DFT results

r²SCAN run on Tl2Cu2ThSe4 [C2/m] finished: r2SCAN gap without the coupling = 1.23 eV
r²SCAN run on Rb2Cd3(SO4)3(OH)2·2H2O [Cmc21] finished: r2SCAN gap without the coupling = 4.06 eV